PBEsol ΔSCF on r2SCAN+rVV10 geometries gives a surface Hf atom (bonded to 6 O, and to O of the adsorbate; 1.5 Å below the adsorbate-free surface's top heavy atom) beside the adsorbed product of the step O-ZnEt* + H2O → O-Zn(OH)* + C2H6 (earlier: ZnEt2 binds at O-H and loses Et as C2H6) on HfO2(-111) (monoclinic, hydroxylated, 2.3 terminal OH nm⁻² + 2.3 bridging OH nm⁻²) (areal coverage of 0.76 per square nanometer) (remark: its lab check passed, but had no case like this; its calibration, in a metal, may not carry over; the product may have lower forms; less sure for a transition metal in a compound) an E_B(Hf 4f7/2) (adsorbate-free surface E_vac = 0, calibrated to one experimental line) of 21.10 eV.